According to DFT-r2SCAN, N-doped monoclinic Hf$_{0.5}$Zr$_{0.5}$O$_2$ (P21/c) with N on 3.12% of anion sites and charge-compensating vacancies on 1.56% of O sites (clamped to the polar phase's (111) plane at 0% biaxial strain, in its own lowest orientation, one quasi-random Hf16Zr16O61N2 cell) (remark: not checked against measurements; the monoclinic phase is strongly distorted) has a one third of the trace of the static dielectric tensor at fixed strain of 25.5, a static relative permittivity perpendicular to the film, strain fixed, long axis ~55° and twofold axis ~55° from the normal, normal in its acute angle of 21.5, an average high-frequency dielectric constant ε$_∞$ of 4.77, a lowest principal clamped static permittivity ε^S of 17.1, an intermediate principal component of the static permittivity tensor (clamped) of 24.3 and a greatest principal value of the static relative permittivity tensor at zero strain change of 35.2.

At the DFT-HSE06 level, lanthanum- and yttrium-doped Pca2_1 HfO$_2$ with the two dopants on 3.12% and 3.12% of the cation sites respectively and 1.56% of the O sites vacant for charge compensation (stress-free, one quasi-random Hf30LaYO63 cell) shows a one third of the trace of the static dielectric tensor at fixed strain of 21.4, a long-axis (a) static dielectric constant, strain-clamped of 19.1, a static dielectric constant along b at fixed strain of 22.3 and a static dielectric constant along the polar c axis at fixed strain of 22.6.